| formula | system | theory | Voronoi spin population of the atom [electrons] |
|---|---|---|---|
| monoclinic HfO2 | Sc_{Hf}-V_{O} associate, charge +2, spin 1/2, on the O site with 3 Hf at a mean 2.08 Å, about C1 symmetry, nucleus: Hf with 7 O at 2.04 to 2.31 Å, 2.31 Å from the atom with the most spin | PBEsol on HSE06 geometries | -0.006 |